Calculated properties

The band of the antisymmetric C-H stretch of CH3 bonded to C (4 modes per cell) at the reacting site after the step O-SiMe3* + AlMe2(OiPr) → O-AlMe(OiPr)* + SiMe4 (earlier: SiMe3(NMe2) binds at O-H and loses NMe2 as HNMe2) on low-cristobalite SiO2(101) (single-silanol coverage: 4.9 nm⁻²) (1.6 nm² supercell) was studied in GGA-PBEsol (remark: not checked against measurements; the product may have lower forms), where its surface-normal component of the infrared intensity per cell equals 18 km/mol.